Computed values

Task: estimate the r2SCAN+rVV10 shifted to the HSE06 gap result for C10H14O5 (P-1).
Answer: direct optical absorption onset E_onset at 1 μm⁻¹ 4.53 eV, theoretical absorption onset relative to the band gap 0.00 eV, direct optical absorption onset E_onset at 10 μm⁻¹ 4.54 eV, absorption coefficient at 589 nm from direct transitions 0.00 per μm and theoretical maximum power conversion efficiency of a 0.5 μm thick solar cell from direct absorption 0.0 %

Task: estimate the r2SCAN shifted to the HSE06 gap result for Mn2Fe(CN)6 (P-31m).
Answer: direct optical absorption onset E_onset at 1 μm⁻¹ 5.06 eV, theoretical absorption onset relative to the band gap 0.17 eV, direct optical absorption onset E_onset at 10 μm⁻¹ 5.23 eV, absorption coefficient at 589 nm from direct transitions 0.00 per μm and theoretical maximum power conversion efficiency of a 0.5 μm thick solar cell from direct absorption 0.0 %

Q: What does r2SCAN shifted to the HSE06 gap give for LiGaSe2O8 (C2/m, monoclinic)?
A: The direct optical absorption onset E_onset at 1 μm⁻¹ is 5.26 eV, the theoretical absorption onset relative to the band gap is 0.62 eV, the direct optical absorption onset E_onset at 10 μm⁻¹ is 5.99 eV, the absorption coefficient at 589 nm from direct transitions is 0.00 per μm and the theoretical maximum power conversion efficiency of a 0.5 μm thick solar cell from direct absorption is 0.0 %.

Q: What does r2SCAN+U shifted to the HSE06 gap give for VLiF4 (P2_1/c, monoclinic)?
A: The direct optical absorption onset E_onset at 1 μm⁻¹ is 3.65 eV, the theoretical absorption onset relative to the band gap is 0.06 eV, the direct optical absorption onset E_onset at 10 μm⁻¹ is 6.84 eV, the absorption coefficient at 589 nm from direct transitions is 0.00 per μm and the theoretical maximum power conversion efficiency of a 0.5 μm thick solar cell from direct absorption is 0.8 %.

Q: What does r2SCAN+rVV10 shifted to the HSE06 gap give for C14H14N4O4Zn (Cc, monoclinic)?
A: The direct optical absorption onset E_onset at 1 μm⁻¹ is 4.46 eV, the theoretical absorption onset relative to the band gap is 0.12 eV, the direct optical absorption onset E_onset at 10 μm⁻¹ is 4.66 eV, the absorption coefficient at 589 nm from direct transitions is 0.00 per μm and the theoretical maximum power conversion efficiency of a 0.5 μm thick solar cell from direct absorption is 0.0 %.

Task: estimate the r2SCAN shifted to the HSE06 gap result for MgCuKS2 (P2/c, monoclinic).
Answer: direct optical absorption onset E_onset at 1 μm⁻¹ 3.87 eV, theoretical absorption onset relative to the band gap 0.22 eV, direct optical absorption onset E_onset at 10 μm⁻¹ 4.47 eV, absorption coefficient at 589 nm from direct transitions 0.00 per μm and theoretical maximum power conversion efficiency of a 0.5 μm thick solar cell from direct absorption 0.2 %

Q: What does r2SCAN shifted to the HSE06 gap give for NpKRb2O5 (Immm, orthorhombic)?
A: The direct optical absorption onset E_onset at 1 μm⁻¹ is 4.17 eV, the theoretical absorption onset relative to the band gap is 1.07 eV, the direct optical absorption onset E_onset at 10 μm⁻¹ is 4.21 eV, the absorption coefficient at 589 nm from direct transitions is 0.00 per μm and the theoretical maximum power conversion efficiency of a 0.5 μm thick solar cell from direct absorption is 0.4 %.

Q: What does r2SCAN shifted to the HSE06 gap give for LaNaSiS4 (P2_1, monoclinic)?
A: The direct optical absorption onset E_onset at 1 μm⁻¹ is 3.82 eV, the theoretical absorption onset relative to the band gap is 0.10 eV, the direct optical absorption onset E_onset at 10 μm⁻¹ is 4.29 eV, the absorption coefficient at 589 nm from direct transitions is 0.00 per μm and the theoretical maximum power conversion efficiency of a 0.5 μm thick solar cell from direct absorption is 0.2 %.

Q: What does r2SCAN+rVV10 shifted to the HSE06 gap give for C14H6BiClN2O4 (P-1)?
A: The direct optical absorption onset E_onset at 1 μm⁻¹ is 3.32 eV, the theoretical absorption onset relative to the band gap is 0.09 eV, the direct optical absorption onset E_onset at 10 μm⁻¹ is 3.61 eV, the absorption coefficient at 589 nm from direct transitions is 0.00 per μm and the theoretical maximum power conversion efficiency of a 0.5 μm thick solar cell from direct absorption is 2.0 %.

Q: What does r2SCAN+rVV10 shifted to the HSE06 gap give for C10H11BrN4 (P-1)?
A: The direct optical absorption onset E_onset at 1 μm⁻¹ is 4.41 eV, the theoretical absorption onset relative to the band gap is 0.10 eV, the direct optical absorption onset E_onset at 10 μm⁻¹ is 4.47 eV, the absorption coefficient at 589 nm from direct transitions is 0.00 per μm and the theoretical maximum power conversion efficiency of a 0.5 μm thick solar cell from direct absorption is 0.0 %.

Task: estimate the r2SCAN+rVV10 shifted to the HSE06 gap result for C10H12Cu2N10O2 (P2_1/c, monoclinic).
Answer: direct optical absorption onset E_onset at 1 μm⁻¹ 4.02 eV, theoretical absorption onset relative to the band gap 0.03 eV, direct optical absorption onset E_onset at 10 μm⁻¹ 4.02 eV, absorption coefficient at 589 nm from direct transitions 0.00 per μm and theoretical maximum power conversion efficiency of a 0.5 μm thick solar cell from direct absorption 0.0 %

Task: estimate the r2SCAN shifted to the HSE06 gap result for La3O7P (C2/m, monoclinic).
Answer: direct optical absorption onset E_onset at 1 μm⁻¹ 5.87 eV, theoretical absorption onset relative to the band gap 0.30 eV, direct optical absorption onset E_onset at 10 μm⁻¹ 6.77 eV, absorption coefficient at 589 nm from direct transitions 0.00 per μm and theoretical maximum power conversion efficiency of a 0.5 μm thick solar cell from direct absorption 0.0 %

Q: What does r2SCAN shifted to the HSE06 gap give for GdBaLiO3 (Cmcm, orthorhombic)?
A: The direct optical absorption onset E_onset at 1 μm⁻¹ is 4.78 eV, the theoretical absorption onset relative to the band gap is 0.36 eV, the direct optical absorption onset E_onset at 10 μm⁻¹ is 5.96 eV, the absorption coefficient at 589 nm from direct transitions is 0.00 per μm and the theoretical maximum power conversion efficiency of a 0.5 μm thick solar cell from direct absorption is 0.0 %.

Q: What does r2SCAN+rVV10 shifted to the HSE06 gap give for C5H3BrN2S (P21/c)?
A: The direct optical absorption onset E_onset at 1 μm⁻¹ is 4.27 eV, the theoretical absorption onset relative to the band gap is 0.04 eV, the direct optical absorption onset E_onset at 10 μm⁻¹ is 4.28 eV, the absorption coefficient at 589 nm from direct transitions is 0.00 per μm and the theoretical maximum power conversion efficiency of a 0.5 μm thick solar cell from direct absorption is 0.0 %.

Q: What does r2SCAN+rVV10 shifted to the HSE06 gap give for La5Na3Cl18 (P-6, hexagonal)?
A: The direct optical absorption onset E_onset at 1 μm⁻¹ is 5.83 eV, the theoretical absorption onset relative to the band gap is 0.09 eV, the direct optical absorption onset E_onset at 10 μm⁻¹ is 5.98 eV, the absorption coefficient at 589 nm from direct transitions is 0.00 per μm and the theoretical maximum power conversion efficiency of a 0.5 μm thick solar cell from direct absorption is 0.0 %.

Task: estimate the r2SCAN shifted to the HSE06 gap result for BiCu2O6P (Pnma, orthorhombic).
Answer: direct optical absorption onset E_onset at 1 μm⁻¹ 3.71 eV, theoretical absorption onset relative to the band gap 0.07 eV, direct optical absorption onset E_onset at 10 μm⁻¹ 4.06 eV, absorption coefficient at 589 nm from direct transitions 0.00 per μm and theoretical maximum power conversion efficiency of a 0.5 μm thick solar cell from direct absorption 0.5 %